Calculated properties

Crystal & Symmetry & Theory & Result \\
\hline
AuBa$_{2}$F$_{6}$ & Cmce, #64 & DFT (r2SCAN) & formation enthalpy -3.10 eV/atom \\
AgNi$_{2}$Ti$_{2}$ & P4/mbm, #127 & DFT (r2SCAN) & Im ε$_{inter}$ at ħω = 0.5 eV 62; Im ε$_{inter}$ at ħω = 0.75 eV 49; Im ε$_{inter}$ at ħω = 1 eV 33; Im ε$_{inter}$ at ħω = 1.25 eV 21; Im ε$_{inter}$ at ħω = 1.5 eV 23; Im ε$_{inter}$ at ħω = 2 eV 24 \\